Simulation summary

When VSTe (P3m1, No. 156) is calculated with r²SCAN+D3(BJ), the wavenumber of the lowest-lying optical phonon at the Brillouin zone centre (negative if imaginary) is 20.42 cm-1.

We ran GGA-PBEsol on Ta$_2$Al$_3$In (Fmmm, No. 69) and found that its wavenumber of the lowest-lying optical phonon at the Brillouin zone centre (negative if imaginary) is 32.43 cm-1.

We ran r²SCAN on Y$_4$HfZrN$_6$ (C2/m, No. 12) (-2.4% biaxial strain in the (001) plane) and found that its wavenumber of the lowest-lying optical phonon at the Brillouin zone centre (negative if imaginary) is 129.9 cm-1.

We ran r²SCAN on In$_3$Al$_3$NP$_5$ (P3m1, No. 156) (at 1.5 GPa) and found that its wavenumber of the lowest-lying optical phonon at the Brillouin zone centre (negative if imaginary) is 39.10 cm-1.

In the lab, Mg2TiO4 (cubic, Fd-3m) shows a refractive index of 1.959 (at 589 nm). We ran r²SCAN+D3(BJ)-ATM on Mg2TiO4 (P-3m1) and found that its wavenumber of the lowest-lying optical phonon at the Brillouin zone centre (negative if imaginary) is 93.99 cm-1, its average high-frequency dielectric constant is 3.295, its zero-frequency electronic refractive index (directional average) is 1.815 and its birefringence (n$_e$ − n$_o$) is 0.064.

When MoCd$_4$ (Im$\bar{3}$m, No. 229) is calculated with HSE, the wavenumber of the lowest-lying optical phonon at the Brillouin zone centre (negative if imaginary) is 25.26 cm-1.

We ran r²SCAN+rVV10 on HfSSe (P-3m1) and found that its wavenumber of the lowest-lying optical phonon at the Brillouin zone centre (negative if imaginary) is 21.75 cm-1.

When KY$_2$NbO$_6$ (C2/m, No. 12) is calculated with r²SCAN, the wavenumber of the lowest-lying optical phonon at the Brillouin zone centre (negative if imaginary) is 97.94 cm-1, the average high-frequency dielectric constant is 3.824 and the zero-frequency electronic refractive index (directional average) is 1.955.